Calculated properties

ordered Mg0.25Cd0.75S0.25Se0.25Te0.5 [Pmm2]
functional: LAK
remark: doubtful: it includes the strain energy of another functional's geometry
Cd$_{4}$SSeTe$_{2}$–Mg$_{4}$SSeTe$_{2}$ mixing energy (Pmm2 endmembers as reference): -5.794 meV per atom